[r2SCAN] low-density amorphous structure of InGaZnO4 at 5.24 grams per cubic centimetre, O atom (bonded to 2 In and 1 Ga; 2.87 Å from the defect) at an O vacancy holding two H (charge 0; as two H on metals; the missing O was bonded to 2 In and 2 Zn; nearest metals Zn at 2.1 Å, In at 2.2 Å, Zn at 2.6 Å, In at 3.2 Å and Ga at 3.4 Å) (remark: not checked against measurements; a learned potential made the glass; includes a lasting rearrangement of the glass; with the core hole its sign may differ): initial-state O 1s binding-energy shift (relative to its element's mean in the defect-free film) = 0.32 eV, initial-state O 1s binding-energy shift (relative to the same atom without the defect) = 0.05 eV